Task: estimate the r2SCAN result for a Re$_\text{Ta}$ center in N$_{3}$Ta$_{4}$ in I4/mmm (defect rock-salt structure with ordered vacancies, lowest of the crystallographically distinct sites).
Answer: Re Bader charge 0.46 e, Re site moment, m(Re) 0 μ_B, relaxation volume ΔV$_{rel}$ -2.5 Å3 and d$_{min}$(Re-N) 2.12 Å

Task: estimate the r2SCAN result for an excess Re atom in non-crystalline Mo$_{2}$C (inserted into the largest voids, then relaxed, average over sites) (remark: a learned potential made the glass).
Answer: QTAIM charge of Re at the saddle point of the hop with the smallest migration barrier -0.16 e, V$_{Bader}$(Re) at the lowest-barrier saddle point 17.1 Å3, local magnetic moment of Re at the transition state of the lowest-barrier jump 0 μ_B and shortest interatomic distance to Re at the saddle point of the minimum-barrier jump 2.08 Å

Q: What does r2SCAN give for vacancy-mediated migration of rhenium in B$_{2}$Ti in P6/mmm (substitutional on the Ti site, paired with V_Ti)?
A: The Q$_{B}$(Re, TS) from Bader charge analysis is 0.48 e, the magnetic moment of Re at the transition state is 0 μ_B, the relaxation volume ΔV$_{rel}$ at the transition state is 5.8 Å3, the d$_{min}$(Re-B) at the TS is 2.03 Å and the d$_{min}$(Re-Ti) at the TS is 2.39 Å.

Q: What does r2SCAN give for Re on Al's site in Ti2AlC in P63/mmc?
A: The Re Bader charge is -2.55 e, the Re site moment, m(Re) is 0 μ_B, the relaxation volume ΔV$_{rel}$ is -5.1 Å3, the d$_{min}$(Re-Ti) is 2.75 Å and the d$_{min}$(Re-Al) is 2.76 Å.